Crystal	Space group	Case	measured	Theory	Compression modulus [GPa]
FNaO₄PY	C2/m, no. 12	-	-	r2SCAN	114
Ir₆La₂O₁₉Th₂	C2, no. 5	-	-	r2SCAN	148
SrP2	P21/c	-	-	r2SCAN	42
HfTi4N4	I4/m	-	-	PBEsol	249
BiSc₄Te₃	P6₃/mmc, no. 194	-	-	r2SCAN+rVV10	69
BeHgTe₂	I4̄2d, no. 122	-	-	r2SCAN	49
Cd₃FeHg₈Te₁₂	P1, no. 1	-	-	r2SCAN+rVV10	43
LaMgPdSi₂	I4̄m2, no. 119	-	-	r2SCAN	98
Na3Mg2In3	R-3m	-	-	r2SCAN+rVV10	30
Mg2Cr3O8	P63mc	-	-	r2SCAN+U	156
Mg₂S₃Zn	Fdd2, no. 43	-	-	r2SCAN	65
Ag₂FeSe₄Sn	Pmn2₁, no. 31	-	-	r2SCAN	51
SnI4	P21/c	-	SnI4 (Pa-3): bulk modulus = 7.9 GPa (298 K, isothermal)	r2SCAN+rVV10	8
Mn₂RuV₃	P4/mmm, no. 123	non-spin-polarized	-	r2SCAN	266
C₃NiU₂	Pnma, no. 62	-	-	r2SCAN	172
GdGe₂Mn₂	I4/mmm, no. 139	-	-	r2SCAN	82